Within LDA, the (110) surface of Fe2CoNi (space group Pmmm) (8.1 Å film) (remark: doubtful: it includes the strain energy of another functional's geometry) is found to have an E_surf of 3.1 J m⁻².
A (001) film of CoRh (about 8 Å thick ({10-11} on the underlying hexagonal axes)) was studied in PBEsol, where its electron work function equals 4.9 eV.
Within PET-OMAD-S (machine-learned potential), AuIn2AgSn (space group Amm2) (remark: doubtful: the cell and its end members may not have kept one structure) is found to have a formation energy referenced to the Fmm2 phases of AuIn2Sn2 and AuIn2Ag2 of 26.89 meV per atom.
Within HSE06@PBE, the (001) surface of CsI3 (space group Pnma) (15.1 Å film) is found to have an electron affinity χ of 3.8 eV.
orthorhombic CoNb2Ru3Ti2 (space group Fmmm) was studied in PBE (remark: doubtful: it includes the strain energy of another functional's geometry), where its formation energy referenced to the P4/mmm phases of TiNbRu2 and TiNbCo2 equals -5.709 meV per atom.
spinel CdS4Tm2 was studied in LDA, where its atomic volume equals 23 Å³ per atom.
Within PBE, orthorhombic GeSiTa (010) (space group Fdd2) (6.5 Å film) is found to have a density of electronic states g(E) within roughly 0.2 eV on either side of the Fermi level of 0.692 states/eV per atom.
Within SevenNet-l3i5 (machine-learned potential), tetragonal Ge2Ni2Sr (100) (space group I4/mmm) (8.3 Å film) is found to have an E_surf of 0.7 J m⁻².
Within PBE, a neutral Cu vacancy (VCu) (next to 8 Cu and 4 Ga) in tetragonal Cu6GaPt (space group P4/mmm) (32-atom cell, from the pure elements) is found to have an E_form of 0.6 eV.
Within SevenNet-0 (machine-learned potential), monoclinic NbO4Y (space group P21) is found to have an E_form of -3.0 eV per atom.
Within PBE, CuPt-ordered AsGa2P (11-20) (space group R3m) (6.0 Å film) is found to have an E_surf of 0.7 J m⁻².
Sn at the In position (SnIn) (next to 6 Sb) in orthorhombic InSb (space group Cmcm) (1 in 12) was studied in r²SCAN+SOC (remark: doubtful: it includes the strain energy of another functional's geometry), where its substitutional energy equals 0.3 eV.